Simulation summary

When monoclinic ordered CuCNTe₀.₂₅Se₀.₂₅S₀.₅ (Cm, No. 8) is calculated with rev-vdW-DF2 (remark: doubtful: it includes the strain energy of another functional's geometry), the formation energy is 0.26 eV/atom.
We ran DFT (r2SCAN) on Mg2Rh2Al (P4/mbm) and found that its formation energy is -0.65 eV/atom.
When hexagonal Au₂Sb (P6₃/mmc, No. 194) is calculated with TM, the formation energy is 0.07 eV/atom.
When orthorhombic PtAg₄Cu₃ (Pmmm, No. 47) is calculated with DFT-PBEsol, the formation energy is 0.07 eV/atom.
When Fe4Pd2Pt3 (Fmm2) is calculated with DFT (r2SCAN), the formation energy is -0.20 eV/atom.
When hexagonal Bi₂Si₃O₉ (P6₃/m, No. 176) is calculated with r2SCAN+D4, the formation energy is -2.49 eV/atom.
When Zr6MoWN12 (Cm) is calculated with PET-OMat-S (machine-learned potential), the formation energy is -1.26 eV/atom.
We ran DFT (r2SCAN) on rhombohedral Y₆TaO₁₂ (R-3, No. 148) and found that its formation energy is -3.66 eV/atom.
We ran SCAN+rVV10 on a 2D sheet of monoclinic Hf₂TaSe₄Te₂ (C2/m, No. 12) (1 layer) (remark: doubtful: it includes the strain energy of another functional's geometry) and found that its formation energy is -0.94 eV/atom.
When cubic Ti₂CoCu (Fm-3m, No. 225) is calculated with DFT (LDA) (remark: doubtful: it includes the strain energy of another functional's geometry), the formation energy is -0.22 eV/atom.
We ran DFT-PBEsol on monoclinic Ti₂RhS₄ (C2/m, No. 12) and found that its formation energy is -1.26 eV/atom.
We ran DFT-PBEsol on tetragonal ScRhPtIn (I-4m2, No. 119) and found that its formation energy is -0.89 eV/atom.
When monoclinic MnFeAu₄Pd₃ (Cm, No. 8) is calculated with r2SCAN+rVV10, the formation energy is -0.20 eV/atom.
When monoclinic CsKMgPb (P2₁/m, No. 11) is calculated with DFT (LDA) (remark: doubtful: it includes the strain energy of another functional's geometry), the formation energy is -0.17 eV/atom.
When orthorhombic ordered PbSe₀.₃₇₅S₀.₃₇₅Te₀.₂₅ (F222, No. 22) is calculated with DFT-PBEsol, the formation energy is -0.46 eV/atom.
When monoclinic Pb₄Cd₃Te₂SSe₄ (Cm, No. 8) is calculated with DFT (r2SCAN), the formation energy is -0.58 eV/atom.